First-principles data

r2SCAN gives Co on Zr's site in monoclinic ZrO2 (space group P21/c) (in its lowest form at each charge) (remark: the supercell may bias an open shell's anisotropy; a doubtful electronic state; not checked against measurements) a minimum principal component of the elastic dipole tensor for q = 0 (positive = expansive) of -9.4 eV, an intermediate eigenvalue of the elastic dipole tensor in charge state 0 (positive for lattice expansion) of -5.1 eV and a maximum eigenvalue of the elastic dipole tensor Pij for q = 0 (positive = expansive) of -2.0 eV.